First-principles data

zinc tin oxide Zn2Sn3O8 (C2/m, #12), (100) slab / r2SCAN / ionisation energy 7.41 eV
GaAl3P2S3 (P2_1, #4), (100) slab / r2SCAN / ionisation energy 6.48 eV